DFT results

crystal; space group; experiment; method; result
triclinic Ca2P2O7·2H2O; -; -; HSE06 hybrid DFT; calculated smallest direct gap 7.24 eV
ordered GaSb0.25As0.75; P-43m, No. 215; GaSb0.25As0.75 (alloy, F-43m): band gap 1.08 eV (film, 300 K, photoemission); HSE06, with r2SCAN's spin-orbit correction; calculated energy gap of the cell's light-absorbing material 0.69 eV